DFT results

wurtzite GaN, substitutional Pt on the Ga site, charge 0, spin 3/2, about C3v symmetry, nucleus: Ga with 4 N at 1.94 to 1.95 Å, 6.38 Å from the atom with the most spin, mean of 6 alike
functional: DD-PBE0 on HSE06 geometries
⁶⁹Ga quadrupole coupling constant: 2.72 MHz
spin density integrated over the atom's Voronoi cell: 0.001 electrons